* HfInAlMgO₆ (No. 146): PBEsol heat of formation -2.80 eV/atom
* Mg₂SiSe₄ (No. 164): SCAN (remark: doubtful: it includes the strain energy of another functional's geometry) heat of formation -1.02 eV/atom
* Ga₄LiNa₃C₄ (No. 187): AM05 (remark: doubtful: it includes the strain energy of another functional's geometry) heat of formation 0.39 eV/atom
* CuFeCl3I (P1): PBEsol (remark: not the ground state) heat of formation -0.63 eV/atom